Computed values

BaCa2(AsO4)2 (space group R-3m); HSE06; V/N: 14 Å3/atom
YCuSi2 (space group Cmcm); r²SCAN; current spin polarization P (majority minus minority): 0.00 %; minimum plasma frequency over all directions: 3.47 eV; maximum plasma frequency over all directions: 4.08 eV; resistivity–MFP product: 24.6 10⁻¹⁶ Ω m²; ρ × λ (best axis): 22.4 10⁻¹⁶ Ω m²; resistivity × electron MFP, worst axis: 27.1 10⁻¹⁶ Ω m²
TmCo2Ga3 (space group P6/mmm); r²SCAN (remark: 4f moments left out); maximum local magnetic moment: 0.86 μB; μ_0M: 0.00 T; magnitude of the spin polarisation of the Fermi-level density of states: 0.00 %; magnetic energy difference ΔE = E_other − E_FM (lowest-energy other order): -12 meV per magnetic atom
Cu5As (space group Cmmm); r2SCAN+rVV10, for the best-conducting or the mean polarisation; lowest plasmon energy (best-conducting or mean polarization): 16.74 eV
Mg2Cd2TeSe3 (space group Cm); r2SCAN+rVV10; ρ_calc: 4.62 g/cm3; E_compound − E_competing phases: 40 meV per atom; cohesive energy (E_coh): 3.12 eV atom⁻¹
CaNi2Ge2 (space group I4/mmm); r²SCAN; ρ_calc: 6.15 g/cm3; E_compound − E_competing phases: -43 meV per atom; cohesive energy (E_coh): 4.39 eV atom⁻¹; D(E_F): 0.59 per eV per atom
PrTl3 (space group Pm-3m); r²SCAN; ρ_calc: 11.20 g/cm3; E_compound − E_competing phases: -63 meV per atom; D(E_F): 0.47 per eV per atom
Ga2GeTe (space group I-42d); G0W0@r2SCAN (with r2SCAN's spin-orbit coupling added); theoretical minimum direct band gap (G0W0+SOC): 0.81 eV; theoretical G₀W₀+SOC gap difference E_g(direct) − E_g(fundamental): 0.00 eV